bare α-Al2O3(0001), ordered monolayer of the thiol C10H5F17S (R-SH → RS* + H*, R = 1H,1H,2H,2H-perfluorodecyl, H* on a surface anion)
functional: optB88-vdW on rev-vdW-DF2 geometries
remark: not checked against measurements; a small difference, which magnifies errors; at one density or more, a surface atom has sunk, which raises the work function, and another form may be as low
differential reaction energy per molecule from 2.04 to 2.56 molecules/nm² (negative = favorable): -2.7 eV

amorphous SiO2 with 4.1 OH per nm², inhibitor layer of trichloro(propyl)silane (bound by Si(nPr)Cl3 + H* → SiC3H7Cl2* + HCl), 1.45 nm² cell
functional: r2SCAN+rVV10
remark: this method missed its lab check on layers' densities and losses; one patch of a glass that a learned potential made; the slab has a lower form; this layer may not form
ΔE$_{rxn}$ per added molecule, 0 → 0.7 nm⁻²: -0.70 eV
ΔE$_{rxn}$ per added molecule, 0.7 → 1.4 nm⁻²: -0.51 eV
ΔE$_{rxn}$ per added molecule, 1.4 → 2.1 nm⁻²: -0.51 eV
ΔE$_{rxn}$ per added molecule, 2.1 → 2.8 nm⁻²: -0.24 eV
ΔE$_{rxn}$ per added molecule, 2.8 → 3.4 nm⁻²: 0.13 eV

pristine anatase TiO$_2$(101), ordered monolayer of the amine C18H39N (R-NH2 → RNH2*, R = octadecyl)
functional: optB88-vdW on rev-vdW-DF2 geometries
remark: not checked against measurements; a small difference, which magnifies errors
differential reaction energy per molecule from 2.58 to 3.45 molecules/nm² (negative = favorable): -3.2 eV
differential reaction energy per molecule from 3.45 to 5.17 molecules/nm² (negative = favorable): -3.1 eV

clean TiN (100) facet, inhibitor layer of hexanethiol (bound by HexSH → C6H13S* + ½ H2), lateral cell area: 1.78 nm²
functional: optB88-vdW//r2SCAN+rVV10
remark: r2SCAN+rVV10 missed its lab check on layers' densities and losses
ΔE$_{rxn}$ per added molecule, 3.9 → 4.5 nm⁻²: -1.44 eV
ΔE$_{rxn}$ per added molecule, 4.5 → 5 nm⁻²: -1.91 eV
ΔE$_{rxn}$ per added molecule, 5 → 5.6 nm⁻²: -1.83 eV

clean Cu(111), inhibitor layer of butyltrihydroxysilane (bound by Si(nBu)(OH)3 → SiC4H11O3* + ½ H2), lateral cell area: 1.48 nm²
functional: rev-vdW-DF2//r2SCAN+rVV10
remark: r2SCAN+rVV10 missed its lab check on layers' densities and losses
ΔE$_{rxn}$ per added molecule, 0 → 0.7 nm⁻²: -0.73 eV
ΔE$_{rxn}$ per added molecule, 0.7 → 1.3 nm⁻²: -1.06 eV
ΔE$_{rxn}$ per added molecule, 1.3 → 2 nm⁻²: -1.22 eV
ΔE$_{rxn}$ per added molecule, 2 → 2.7 nm⁻²: -0.91 eV
ΔE$_{rxn}$ per added molecule, 2.7 → 3.4 nm⁻²: -1.42 eV
ΔE$_{rxn}$ per added molecule, 3.4 → 4 nm⁻²: -1.04 eV

clean Ru(0001), inhibitor layer of butylamine (bound by BuNH2 → C4H10N* + ½ H2), lateral cell area: 1.57 nm²
functional: rev-vdW-DF2//r2SCAN+rVV10
remark: r2SCAN+rVV10 missed its lab check on layers' densities and losses
ΔE$_{rxn}$ per added molecule, 0 → 0.6 nm⁻²: -1.25 eV
ΔE$_{rxn}$ per added molecule, 0.6 → 1.3 nm⁻²: -1.00 eV
ΔE$_{rxn}$ per added molecule, 1.3 → 1.9 nm⁻²: -0.87 eV
ΔE$_{rxn}$ per added molecule, 1.9 → 2.5 nm⁻²: -0.61 eV
ΔE$_{rxn}$ per added molecule, 2.5 → 3.2 nm⁻²: -0.04 eV

a-Si$_3$N$_4$ slab terminated by NH$_2$ (4.3 nm⁻²) and NH (4.3 nm⁻²), inhibitor layer of butyltrihydroxysilane (bound by Si(nBu)(OH)3 + NH2* → SiC4H11O3* + NH3), lateral cell area: 1.16 nm²
functional: rev-vdW-DF2//r2SCAN+rVV10
remark: r2SCAN+rVV10 missed its lab check on layers' densities and losses; one patch of a glass that a learned potential made; the slab has a lower form
ΔE$_{rxn}$ per added molecule, 0 → 0.9 nm⁻²: -1.54 eV
ΔE$_{rxn}$ per added molecule, 0.9 → 1.7 nm⁻²: -1.50 eV
ΔE$_{rxn}$ per added molecule, 1.7 → 2.6 nm⁻²: -1.39 eV
ΔE$_{rxn}$ per added molecule, 2.6 → 3.4 nm⁻²: -1.26 eV
ΔE$_{rxn}$ per added molecule, 3.4 → 4.3 nm⁻²: -0.74 eV

amorphous HfO2 with 6.7 OH per nm², inhibitor layer of ethanethiol (bound by EtSH + OH* → C2H5S* + H2O), 1.19 nm² cell
functional: optB88-vdW//r2SCAN+rVV10
remark: r2SCAN+rVV10 missed its lab check on layers' densities and losses; one patch of a glass that a learned potential made
ΔE$_{rxn}$ per added molecule, 0 → 0.8 nm⁻²: 0.02 eV
ΔE$_{rxn}$ per added molecule, 0.8 → 1.7 nm⁻²: -0.01 eV
ΔE$_{rxn}$ per added molecule, 1.7 → 2.5 nm⁻²: -0.21 eV
ΔE$_{rxn}$ per added molecule, 2.5 → 3.3 nm⁻²: 0.13 eV
ΔE$_{rxn}$ per added molecule, 3.3 → 4.2 nm⁻²: 0.52 eV

bare W(110), inhibitor layer of pentanenitrile (bound by BuCN → C5H8N* + ½ H2), 1.48 nm² cell
functional: rev-vdW-DF2//r2SCAN+rVV10
remark: r2SCAN+rVV10 missed its lab check on layers' densities and losses
ΔE$_{rxn}$ per added molecule, 0 → 0.7 nm⁻²: -3.03 eV
ΔE$_{rxn}$ per added molecule, 0.7 → 1.3 nm⁻²: -3.25 eV
ΔE$_{rxn}$ per added molecule, 1.3 → 2 nm⁻²: -3.25 eV
ΔE$_{rxn}$ per added molecule, 2 → 2.7 nm⁻²: -2.21 eV
ΔE$_{rxn}$ per added molecule, 2.7 → 3.4 nm⁻²: -0.24 eV

H/Si(111) (1 ML, on-top sites), ordered monolayer of the alkyne C12H5F17 (Si-H* + R-C≡CH → Si-CH=CHR*, R = 1H,1H,2H,2H-perfluorodecyl)
functional: BEEF-vdW on rev-vdW-DF2 geometries
remark: not checked against measurements; a small difference, which magnifies errors
differential reaction energy per molecule from 2.23 to 2.61 molecules/nm² (negative = favorable): -3.2 eV
differential reaction energy per molecule from 2.61 to 3.13 molecules/nm² (negative = favorable): -3.4 eV

bare rutile SnO2(110), ordered monolayer of the phosphonic acid C18H39O3P (R-PO(OH)2 → RPO3H* + H*, R = octadecyl, H* on a surface anion)
functional: optB88-vdW on rev-vdW-DF2 geometries
remark: not checked against measurements; sensitive to the slab's thickness; a small difference, which magnifies errors; at one density or more, not every molecule is bonded to the surface; at one density or more, protons moved, so the layer isn't quite the equation's product; at one density or more, a proton has passed between the heads, so the equation gives their average form
differential reaction energy per molecule from 3.11 to 4.66 molecules/nm² (negative = favorable): -3.5 eV

clean Co(0001), inhibitor layer of acetic acid (bound by AcOH → C2H3O2* + ½ H2), lateral cell area: 1.47 nm²
functional: r2SCAN+rVV10
remark: this method missed its lab check on layers' densities and losses
ΔE$_{rxn}$ per added molecule, 4.8 → 5.4 nm⁻²: -1.34 eV
ΔE$_{rxn}$ per added molecule, 5.4 → 6.1 nm⁻²: -1.24 eV
ΔE$_{rxn}$ per added molecule, 6.1 → 6.8 nm⁻²: -0.90 eV
ΔE$_{rxn}$ per added molecule, 6.8 → 7.5 nm⁻²: 0.03 eV

bare Mo(110), inhibitor layer of methoxytrimethylsilane (bound by SiMe3(OMe) → SiC4H11O* + ½ H2), 1.54 nm² cell
functional: RPBE//r2SCAN+rVV10
remark: r2SCAN+rVV10 missed its lab check on layers' densities and losses; its electronic state is in doubt
ΔE$_{rxn}$ per added molecule, 2.6 → 3.3 nm⁻²: 3.19 eV

bare monoclinic ZrO2(-111), ordered monolayer of the phosphonic acid C18H39O3P (R-PO(OH)2 → RPO3H* + H*, R = octadecyl, H* on a surface anion)
functional: BEEF-vdW on rev-vdW-DF2 geometries
remark: not checked against measurements; a small difference, which magnifies errors; at one density or more, a proton has passed between the heads, so the equation gives their average form; at one density or more, protons moved, so the layer isn't quite the equation's product
differential reaction energy per molecule from 2.25 to 4.51 molecules/nm² (negative = favorable): -1.7 eV

amorphous WO$_3$, OH coverage 4.1 nm⁻² (native WOx model), inhibitor layer of (dimethylamino)trimethylsilane (bound by SiMe3(NMe2) + H* → SiC3H9* + C2H7N), lateral cell area: 1.46 nm²
functional: optB88-vdW//r2SCAN+rVV10
remark: r2SCAN+rVV10 missed its lab check on layers' densities and losses; one patch of a glass that a learned potential made; sensitive to the site
ΔE$_{rxn}$ per added molecule, 0 → 0.7 nm⁻²: -1.29 eV
ΔE$_{rxn}$ per added molecule, 0.7 → 1.4 nm⁻²: -1.18 eV
ΔE$_{rxn}$ per added molecule, 1.4 → 2 nm⁻²: -1.13 eV
ΔE$_{rxn}$ per added molecule, 2 → 2.7 nm⁻²: -0.64 eV
ΔE$_{rxn}$ per added molecule, 2.7 → 3.4 nm⁻²: 0.73 eV